atomic Br adsorbed on a-Al$_{2}$O$_{3}$ with 7.2 OH nm⁻², coverage of 0.90 × 10¹⁴ cm⁻² by rev-vdW-DF2//r²SCAN+rVV10 (remark: not checked against measurements; one small patch, and a learned potential made the glass; the surface is metastable, as it has a lower form) → adsorption energy (negative if bound) -1.06 eV, adsorption energy (against half a free Br2 molecule) 0.18 eV
single-atom Br adsorbate on the mixed N+Ti termination of TiN(100) by rev-vdW-DF2 (remark: this method missed its lab check) → adsorption energy (negative if bound) -3.48 eV, formation energy (against HBr(g) and H2(g)) -1.80 eV
CO$_{2}$_ads on copper (111) by optB88-vdW//rev-vdW-DF2 (remark: the same calculation in rev-vdW-DF2 missed its lab check) → adsorption energy (negative if bound) -0.19 eV, formation energy (against H2O(g), CH4(g) and H2(g)) 1.68 eV
H$_{2}$O over fluorinated rutile GeO$_{2}$(110) bearing F at 5.6 nm⁻² in terminal and 5.6 nm⁻² in bridging sites, coverage 0.93 × 10¹⁴ cm⁻², molecular state by RPBE-D3//r²SCAN+rVV10 (remark: not checked against measurements; depends on the slab's thickness) → adsorption energy (negative if bound) -0.25 eV
MoOCl$_{2}$_ads on molybdenum (111) by optB88-vdW//rev-vdW-DF2 (remark: the same calculation in rev-vdW-DF2 missed its lab check) → adsorption energy (negative if bound) -6.46 eV, formation energy (against Mo(s), HCl(g), H2O(g) and H2(g)) -5.69 eV
HNMe2 adsorbed on α-quartz SiO2(0001) with 9.7 geminal silanols per nm², coverage 0.70 × 10¹⁴ cm⁻², molecular state by RPA+rSE@PBEsol//r²SCAN+rVV10 (remark: the same calculation in CCSD(T)-corrected RPA+rSE missed its lab check) → adsorption energy (negative if bound) -0.77 eV
SiH$_{4}$/GaAs(110) adsorption system with a bare substrate, coverage 0.74 × 10¹⁴ cm⁻², molecular state by RPBE-D3//r²SCAN+rVV10 (remark: the same calculation in r2SCAN+rVV10 missed its lab check) → adsorption energy (negative if bound) -0.26 eV
SiH$_{4}$/ZrN(100) adsorption system with a bare substrate, coverage 0.73 × 10¹⁴ cm⁻², molecular state by RPBE (remark: the same calculation in r2SCAN+rVV10 missed its lab check; the program warned about an electronic state) → adsorption energy (negative if bound) -0.23 eV
N(CH3)3 adsorbed on Al/Sc-terminated Al3Sc(111) by rev-vdW-DF2 (remark: this method missed its lab check) → adsorption energy (negative if bound) -1.02 eV, formation energy (against CH4(g), NH3(g) and H2(g)) 1.60 eV
CO adsorbed on Si-terminated CoSi$_{2}$(111) precovered with 8.1 O per nm², cell cross-section 1.12 nm^2 by rev-vdW-DF2 (remark: this method missed its lab check on clean surfaces; the surface itself rearranges; the layer rearranges into a lower form than its reference; the layer has a lower arrangement that the search missed; the search may have missed a lower arrangement of the layer; may include a further rebuilding of the surface) → adsorption energy (negative if bound) -1.23 eV, change in adsorption energy from the clean surface (positive if weaker) 0.30 eV
Ni(iPr-amd)2 adsorbed on Ni/Si-terminated NiSi(111) precovered with 2.6 H per nm², 1.54 nm² cell, iPr-amd: N,N'-diisopropylacetamidinate by rev-vdW-DF2 (remark: this method missed its lab check on clean surfaces; the surface itself rearranges; the layer rearranges into a higher form than its reference, and a lower one may exist) → adsorption energy (negative if bound) -2.93 eV
SF6 adsorbed on bare anatase TiO2(101), coverage 0.86 per nm², intact by HSE06-D3//r²SCAN+rVV10 (remark: not checked against measurements) → adsorption energy (negative if bound) -0.33 eV
nitrogen adatom on the clean GaN (10-10) surface, coverage of 1.01 × 10¹⁴ cm⁻² by ωB97M-V//r²SCAN+rVV10 (remark: not checked against measurements; at best metastable, as a reacted form is lower in r2SCAN+rVV10; a bond of the surface opens) → adsorption energy (negative if bound) -1.92 eV, adsorption energy (against half a free N2 molecule) 3.08 eV
atomic F adsorbed on clean Au(111), coverage of 0.86 × 10¹⁴ cm⁻² by r²SCAN+rVV10 (remark: this method missed its lab check; the real surface's reconstruction is left out) → adsorption energy (negative if bound) -2.96 eV, adsorption energy (against half a free F2 molecule) -2.10 eV
ZnEt2 adsorbed on bare monoclinic ZrO2(-111), coverage 0.75 × 10¹⁴ cm⁻², molecular state by r²SCAN+rVV10 (remark: not checked against measurements) → adsorption energy (negative if bound) -1.59 eV
TaF$_{5}$ adsorbed on the (10-12) facet of TaSi$_{2}$ with Si as the terminating layer by rev-vdW-DF2 (remark: this method missed its lab check) → adsorption energy (negative if bound) -0.72 eV, formation energy (against Ta(s), HF(g) and H2(g)) -6.04 eV
HCl adsorbed on a free sheet of graphene, coverage 0.77 per nm², intact by RPA@PBEsol//r²SCAN+rVV10 (remark: not checked against measurements) → adsorption energy (negative if bound) -0.12 eV
H2 adsorbed on Ir(111) precovered with 5.8 I per nm², 1.03 nm² cell by rev-vdW-DF2 (remark: this method missed its lab check on clean surfaces; an adsorbed state may be short-lived; only a state on top of the layer, and a chemisorbed one may have been missed) → adsorption energy (negative if bound) -0.10 eV
acetylacetone (enol) adsorbed on AlN(0001), with NH2 on three in four of the top Al atoms and NH3 on the rest, coverage 1.00 × 10¹⁴ cm⁻², molecular state by r²SCAN+rVV10 (remark: not checked against measurements; the slab has an unscreened polarization field) → adsorption energy (negative if bound) -0.62 eV
NH3 adsorbed on hydroxylated wurtzite ZnO(10-10), with 3.0 terminal OH, 3.0 bridging OH and 3.0 H2O per nm², coverage 0.75 per nm², intact by ωB97M-V//r²SCAN+rVV10 (remark: not checked against measurements) → adsorption energy (negative if bound) -0.46 eV
Ru(EtCp)(dmpd) adsorbed on Ru(10-15), dmpd: 2,4-dimethylpentadienyl by optB88-vdW//rev-vdW-DF2 (remark: the same calculation in rev-vdW-DF2 missed its lab check) → adsorption energy (negative if bound) -4.17 eV, formation energy (against Ru(s), CH4(g) and H2(g)) 9.91 eV
SiH$_{2}$Cl$_{2}$ on Si$_{0.5}$Ge$_{0.5}$(100)-(2×1):H, one H on every dimer atom, coverage 0.82 × 10¹⁴ cm⁻², molecular state by ωB97M-V//r²SCAN+rVV10 (remark: not checked against measurements; one random arrangement of the alloy) → adsorption energy (negative if bound) -0.38 eV
NH$_{3}$ adsorbed on the fluorinated m-HfO$_{2}$(-111) surface with a surface F density of 18.3 nm⁻², coverage 0.76 × 10¹⁴ cm⁻², molecular state by RPBE-D3//r²SCAN+rVV10 (remark: not checked against measurements; the surface is metastable, as it has a lower form; a bond of the surface opens) → adsorption energy (negative if bound) -1.08 eV
pyridine adsorbed on fluorinated bixbyite Y2O3(111), with 3.1 bridging F per nm², coverage 0.52 × 10¹⁴ cm⁻², molecular state by r²SCAN+rVV10 (remark: not checked against measurements) → adsorption energy (negative if bound) -1.36 eV
HF/rutile SnO$_{2}$(110), hydroxylated (terminal OH: 4.7 nm⁻², bridging OH: 4.7 nm⁻²), coverage 0.78 × 10¹⁴ cm⁻², molecular state by RPA@PBEsol//r²SCAN+rVV10 (remark: not checked against measurements; partly dissociated, with a bond stretched by over 18%; depends on the slab's thickness) → adsorption energy (negative if bound) -0.52 eV
HfCl$_{4}$ on fluorinated β-Ga$_{2}$O$_{3}$(010) (2.9 terminal F and 8.7 bridging F per nm²), coverage 0.73 × 10¹⁴ cm⁻², molecular state by RPA+rSE@PBEsol//r²SCAN+rVV10 (remark: not checked against measurements; the surface is metastable, as it has a lower form; at best metastable, as a reacted form is lower in r2SCAN+rVV10; a bond of the surface opens) → adsorption energy (negative if bound) -2.37 eV
HBr* on Si-terminated t-WSi$_{2}$(112) by RPBE//rev-vdW-DF2 (remark: the same calculation in rev-vdW-DF2 missed its lab check) → adsorption energy (negative if bound) 0.03 eV
HF adsorbed on bare Si(100), with buckled dimers (p(2×2)), coverage 0.85 per nm², intact by HSE06-D3//r²SCAN+rVV10 (remark: the same calculation in r2SCAN+rVV10 missed its lab check; at best metastable, as a reacted form is lower in r2SCAN+rVV10) → adsorption energy (negative if bound) -0.28 eV
Si-terminated hexagonal MoSi$_{2}$(10-11) with adsorbed MoOCl$_{3}$ by RPBE//rev-vdW-DF2 (remark: the same calculation in rev-vdW-DF2 missed its lab check; some starts fell apart, so it may be short-lived) → adsorption energy (negative if bound) -1.33 eV, formation energy (against Mo(s), HCl(g), H2O(g) and H2(g)) -1.98 eV
OH adsorbed on bare RuAl(110), coverage 1.00 per nm², intact by r²SCAN+rVV10 (remark: this method missed its lab check) → adsorption energy (negative if bound) -3.80 eV
CoCp(CO)2 adsorbed on 4H-SiC(0001), with one OH on each top Si atom, coverage 1.02 × 10¹⁴ cm⁻², molecular state by rev-vdW-DF2//r²SCAN+rVV10 (remark: not checked against measurements; an idealized termination) → adsorption energy (negative if bound) -0.48 eV
single-atom Cl adsorbate on the mixed Al+Rh termination of RhAl(110) by rev-vdW-DF2 (remark: this method missed its lab check) → adsorption energy (negative if bound) -3.55 eV, formation energy (against HCl(g) and H2(g)) -1.27 eV